First-principles data

Calculations on Sc2O3 in R-3 with PBEsol yield a softest optical mode frequency at q = 0 (negative if unstable) of 191.9 cm^-1, a mean electronic dielectric constant ε∞ of 4.587, a mean long-wavelength refractive index of 2.142 and a birefringence n∥ − n⊥ relative to the optic axis of -0.143. Measurements on Sc2O3 (Ia-3) find an electronic permittivity of 4 (square of refractive index) and a refractive index of 1.99.
With PBEsol, we obtain for CoRh₂Se₂O₂ in Imma a formation enthalpy of -0.42 eV/atom.
Calculations on SnPt₂S₃Se₃ in P3m1 ((0001) in-plane biaxial strain of -1.6%) with DD-RSH-CAM+SOC yield a theoretical Eg (direct) of 1.538 eV.
With r2SCAN, we obtain for C₅H₅ClIAs in P2₁/m (at p = 3 GPa) a theoretical Eg (direct) of 2.462 eV.